Calculated properties

tetragonal ordered Mg₃Ga₀.₅Al₀.₅ (space group P4/mmm), Al-site Ge (Ge_Al), substituted fraction x = 1/4 | SCAN+rVV10 (remark: doubtful: it includes the strain energy of another functional's geometry) | substitution energy: -0.46 eV
orthorhombic AlZnNO (space group Pmc2₁), O-site Cl (Cl_O), substituted fraction x = 1/8 | r2SCAN+rVV10 | substitution energy: 5.35 eV
TiV3C2P2 (space group P3m1), S substituting for P (next to 3 Ti and 3 V), 1 in 8 | DFT (r2SCAN) | substitution energy: -0.51 eV
triclinic CaGe₂O₅, Ca-site Mg (Mg_Ca), substituted fraction x = 1/4 | SCAN+rVV10 (remark: doubtful: it includes the strain energy of another functional's geometry) | substitution energy: 1.63 eV